Compound, Symmetry, System, Method, Net magnetic moment [μB/atom], experiment
K3CrF7, "P4/mbm, no. 127", spins ferromagnetic, r2SCAN, 0.18, -
Cs2CrOF4, "Cmcm, no. 63", -, r2SCAN, 0.25, -
ZrVS4, "P-6m2, no. 187", +1% biaxial strain in the (0001) plane, HSE03, 0.18, -
Pb2MnTeO6, I4/mmm, -, PBE+U, 0.00, -
CuGe2SnO5, P3m1, +1% biaxial strain in the (0001) plane, LDA, 0.04, -
Na2La2Mn3O10, I4/mmm, -, r2SCAN, 0.53, -
Fe3Co5, Pm, -, r2SCAN, 2.12, -
CoNi2Ag3, "Cm, no. 8", -, LDA, 0.41, -
rock-salt holmium bismuthide, -, -, PBE, 1.87, -
corundum-type chromia, -, "+2% biaxial strain in the (10-10) plane, other dimensions held", r2SCAN, 0.00, -
LiBaTiH6, "F-43m, no. 216", -, HSE06, 0.11, -
HgMnGaF6, "P321, no. 150", -, r2SCAN, 0.59, -
Mo4GaSe4S4, Cm, -, PBE, 0.07, -
AuNi3, "Pmmm, no. 47", -, PBEsol, 0.44, "Ni0.75Au0.25 (alloy, Fm-3m): saturation moment per atom 0.32 μB (quenched solid solution, from saturation magnetisation extrapolated to 0 K)"
iron selenide, "Cmme, no. 67", "+3% uniaxial strain along [010], other dimensions held", LDA, 0.00, -
Hf2CoNi3Si4, "C222, no. 21", -, PBE, 0.09, -
RuFe2Pt, "P4/mmm, no. 123", "+1% biaxial strain in the (001) plane, other dimensions held", PBEsol, 0.00, -
KLaRu2O6, P4/mmm, -, PBE, 0.11, -
Ca2CrAs2O9, "P21/m, no. 11", -, r2SCAN, 0.14, -
ilmenite-type SnMnO3, R-3, at 5 GPa, PBEsol, 0.00, -
Gd3CeO4, "Amm2, no. 38", at 15 GPa, r2SCAN, 3.17, -
In2GaV2Sb5, Imm2, -, PBE, 0.40, -
Ba2CuTeO6, "I4/m, no. 87", on the lattice of Sr2CuTeO6, PBEsol, 0.07, -
Mn2SeTe, "P-6m2, no. 187", on the lattice of Mn2STe, HSE06, 0.00, -